First-principles data

According to DD-PBE0 on HSE06 geometries, cobalt incorporated on the hafnium sublattice (Co_Hf) in hafnon (hafnium silicate) (charge -2, spin 3/2, about Cs symmetry, nucleus: Co with 6 O at 2.05 to 2.33 Å, part of the defect and with the most spin) has a spin-up minus spin-down electron count in the atom's Voronoi cell of 2.815 electrons.
At the HSE level, the zirconium–zirconium complex (Zr_Hf–Zr_Hf) in monoclinic hafnium oxide [P21/c, monoclinic] (charge -1, spin 1/2, about C1 symmetry, nucleus: Hf with 7 O at 2.05 to 2.24 Å, 3.43 Å from the atom with the most spin) shows a spin-up minus spin-down electron count in the atom's Voronoi cell of 0.020 electrons, a PAW-sphere s spin population of the atom of 0.001 electrons and a d contribution to the site's PAW-sphere spin magnetisation of 0.019 electrons.
According to DD-PBE0 on HSE06 geometries, the yttrium–hydrogen complex (Y_Zr–H_i) in monoclinic zirconia [P21/c, monoclinic] (charge -1, spin 1/2, about C1 symmetry, nucleus: Y with 7 O at 2.16 to 2.36 Å, part of the defect, 4.25 Å from the atom with the most spin) (remark: this charge is never the stable one) has a spin-up minus spin-down electron count in the atom's Voronoi cell of 0.000 electrons.
According to PBEsol on HSE06 geometries, iron incorporated on the yttrium sublattice (Fe_Y) in bixbyite yttrium oxide (charge +2, spin 3/2, on the Y site with 6 O at a mean 2.28 Å, about S6 symmetry, nucleus: Y with 6 O at 2.21 to 2.42 Å, 3.47 Å from the atom with the most spin, mean of 6 alike) has a spin-up minus spin-down electron count in the atom's Voronoi cell of 0.006 electrons.